La2Pd2In [P4/mbm], Pt substituting for Pd, 1 in 12 by GGA-PBEsol => substitution energy -0.6 eV
HfPdIn [P-62m] by HISS => calculated band gap 0.0 eV
Ca2Ag [P-62m], (10-10) surface, 7.1 Å film by r²SCAN => mean distance to the nearest neighbour 3.057 Å, distance between the film's outermost nuclei 5.642 Å, shortest distance between two atoms 2.975 Å
Sr<sub>8</sub>SnPbO<sub>12</sub> [R-3] by MS2 (remark: doubtful) => hole mass (harmonic mean over directions) 2.564 m_e